DFT results

mBEEF predicts that Cr4ZrSe8 (P-3m1) (remark: doubtful: it includes the strain energy of another functional's geometry) has a formation energy per atom of -0.78 eV/atom.